## monoclinic GeIn2O7Si (Cm, no. 8), neutral V(O) center (site 4 of 5), relative to the pure elements, supercell of 33 atoms
LDA results
remark: doubtful: it includes the strain energy of another functional's geometry
E_form: 5.6 eV